Co substituting for Hf at the I2 intrinsic stacking fault on (0001) in hafnium in P6_3/mmc was studied in r2SCAN (remark: not checked against measurements; a lower structure may be missing), where its E_seg at the site nearest the fault plane, negative for binding equals -0.125 eV and its segregation energy at the lowest-energy site near the fault (negative = bound) equals -0.147 eV.
The Cu interstitial at the (4,4) quadruple Shockley stacking fault on the (0001) plane of silicon carbide in P6_3mc (4H polytype, Zhdanov numbers counted towards the Si face, charge +1) was studied in r2SCAN (VASP) (remark: not checked against measurements; uncertain by about 0.01 eV from the potential step across the fault), where its E_seg to the most favorable site near the polar fault's center, referenced to the side where the guest is lower in energy (negative = binding) equals 0.050 eV.
a single Si-for-Ni substitution 1.4 Å under the terminating Al plane of NiAl(100) was studied in RPBE on rescaled rev-vdW-DF2 geometries (remark: the same calculation in rev-vdW-DF2 missed its lab check on pure metals; metastable, as the impurity lies over 1 eV lower away from the site), where its energy of the impurity at this site relative to the same kind of site 4.3 Å deep (negative means more stable here) equals -0.31 eV.
La substituting for Ti at the I2 intrinsic stacking fault on (0001) in titanium in P6_3/mmc was studied in RPBE on r2SCAN geometries (remark: not checked against measurements), where its E_seg at the site nearest the fault plane, negative for binding equals -0.485 eV.